Calculations on NiPdPtFe (Pmmm, no. 47) (biaxial ε∥ = -1.2%, (010) plane) with PET-OMat-S (machine-learned potential) yield a V/N of 13.4 Å³/atom.